Calculated properties

Calculations on ZrPd6Ga (Amm2) with PET-OMat-S (machine-learned potential) yield a bulk modulus of 155 GPa.
With HSE12s, we obtain for In$_2$Ag$_2$MgSr (P$\bar{3}$m1) a theoretical band gap of 0.0 eV.
Calculations on ScWO4 (I41/a) (on the lattice of LuWO4) with r²SCAN yield a theoretical band gap of 0.0 eV.
With SevenNet-0 (machine-learned potential), we obtain for Pd2CuAl4 (R-3m) a shear modulus (Hill average) of 17.39 GPa, a Young's modulus (Hill average) of 49.94 GPa, an elastic constant C11 of 172.8 GPa, an elastic constant C12 of 120.1 GPa, an elastic constant C13 of 103.9 GPa and an elastic constant C33 of 165.6 GPa.
Calculations on InB$_3$N$_2$P$_2$ (Pmm2) ((010) plane strained biaxially by -1.5%) with rev-vdW-DF2 yield a volume of 14 Å³/atom.
Calculations on MoTa$_3$C$_4$ (I4/mmm) with HSE yield a density of states within about 0.2 eV of the Fermi level of 0.323 states/eV per atom.
With MACE-MPA-0 (machine-learned potential), we obtain for PbAl2ZrO6 (R32) a formation energy of -2.7 eV/atom.
With r²SCAN, we obtain for ordered Ta$_{1.25}$Nb$_{0.75}$MnIn (I4mm) (pressurized to 7.5 GPa) a change in volume of -4.069 %.
With SevenNet-0 (machine-learned potential), we obtain for Al$_9$Cu$_4$Ni$_2$ (P$\bar{3}$m1) a formation energy of -0.4 eV/atom.
Calculations on HfV2N (P4/nmm) with HSE yield a density of states within about 0.2 eV of the Fermi level of 0.656 states/eV per atom.
With v2-sregTM, we obtain for Co$_2$RhFe (P4/mmm) a density of states within about 0.2 eV of the Fermi level of 0.907 states/eV per atom, a mean Fermi velocity of 3.597 10⁵ m/s, a spin polarisation near the Fermi level of -43.47 % and a largest spin moment on one atom of 2.859 μB.
Calculations on NiPtFe$_4$ (Cmmm) ((001) plane strained biaxially by -1.6%) with MVS yield a density of states within about 0.2 eV of the Fermi level of 0.825 states/eV per atom, a spin polarisation near the Fermi level of -68.07 % and a largest spin moment on one atom of 2.943 μB.
Calculations on AlW$_5$Ti$_6$ (Immm) (under uniaxial strain of +1.5% in the [100] direction) with GGA-PBEsol yield a volume of 16 Å³/atom.
Calculations on Sn$_4$ZnPt$_3$La$_2$ (P$\bar{4}$m2) ((001) plane strained biaxially by -1.5%) with r²SCAN yield a density of states within about 0.2 eV of the Fermi level of 0.379 states/eV per atom and a mean in-plane stress, positive in tension of -0.752 GPa.
Calculations on NbTi$_3$Si$_2$ (Fmm2) with r2SCAN-L (remark: doubtful: it includes the strain energy of another functional's geometry) yield a formation energy of -0.6 eV/atom.
With GGA-PBEsol, we obtain for Co$_3$Si (Cmcm) a bulk modulus of 251 GPa.
Calculations on GaB$_2$NP$_2$ (P3m1) with r²SCAN yield a mean electron effective mass of 0.24 m_e.
Calculations on GaNaCl$_3$Br (Cm) with evGW0@r2SCAN yield a theoretical band gap of 7.5 eV.
With OFR2, we obtain for Mo$_2$V$_3$HfGe$_4$ (Amm2) a density of states within about 0.2 eV of the Fermi level of 0.804 states/eV per atom.
With PBEsol+D3(BJ), we obtain for ZnBa$_2$O$_3$ (Immm) (under uniaxial strain of +1% in the [100] direction) a hole mass (harmonic mean over directions) of 1.427 m_e, an energy relative to the unstrained cell of 0.522 meV/atom and a uniaxial stress, positive in tension of 1.000 GPa.
With r²SCAN, we obtain for Pt2GeSi2 (P63/mmc) a volume of 16 Å³/atom.
With EAM (force field), we obtain for AgZrMg$_2$ (I4/mmm) an elastic constant C11 of 158.4 GPa, an elastic constant C12 of 24.11 GPa, an elastic constant C13 of 87.16 GPa, an elastic constant C33 of 99.16 GPa and an elastic constant C44 of 52.66 GPa.
With DSH, we obtain for C$_{22}$H$_{12}$N$_2$O$_2$S (P$\bar{1}$) (pressurized to 4 GPa) a theoretical smallest direct gap of 1.825 eV.
With GGA-PBEsol, we obtain for ordered ZrRhSb$_{0.25}$As$_{0.75}$ (P$\bar{4}$3m) (under uniaxial strain of -1.5% in the [001] direction) a volume of 19 Å³/atom.